Simulation summary

Task: estimate the PET-OMat-S (machine-learned potential) result for PbSiCSn (P3m1, #156).
Answer: volume 22.5 Å^3/atom

Task: estimate the MACE-MPA-0 (machine-learned potential) result for AgNi2Al (P3m1) (-2.4% biaxial strain in the (10-10) plane).
Answer: volume 13.4 Å^3/atom